## ferroelectric o-phase (Pca21) HfO₂ (111) layer between two grounded Ru (0001) contacts, 6 cation planes thick, hcp Ru strained to fit the film, abrupt single-domain model, polarization counted from cubic fluorite, with 1/2 N added for each outermost cation at its top interface, polarized toward the top interface
LDA on r2SCAN+rVV10 geometries results
remark: not checked against measurements; includes any change in the interface's reconstruction
formation energy with respect to the stoichiometric interface and N₂ at 0 K, without corrections: -1.45 eV per N added

## short-circuited Ru(0001)/wurtzite AlN(0001)/Ru(0001) capacitor, 8 cation planes thick, hcp Ru strained to fit the film, abrupt single-domain model, with 1/3 N added for each outermost cation at its top interface, polarized away from the top interface
RPBE on r2SCAN+rVV10 geometries results
remark: not checked against measurements; includes any change in the interface's reconstruction
formation energy with respect to the stoichiometric interface and N₂ at 0 K, without corrections: 1.10 eV per N added